[DFT (r2SCAN)] aluminum nitride (AlN) (P63mc, hexagonal), ordered alloy formed by replacing 1 out of every 6 Al atoms with Y, wurtzite structure, neutral Al5YN6 cell of symmetry P31m, in tension along [0001], other stresses relaxed: length of the most stretched Al–N bond at 12.5% tensile strain = 2.149 Å, length of the most stretched Al–N bond at 14.3% tensile strain = 2.258 Å, length of the most stretched Al–N bond at 15% tensile strain = 2.307 Å, length of the most stretched Al–N bond at 15.6% tensile strain = 2.358 Å, length of the most stretched Al–N bond at 16.2% tensile strain = 2.464 Å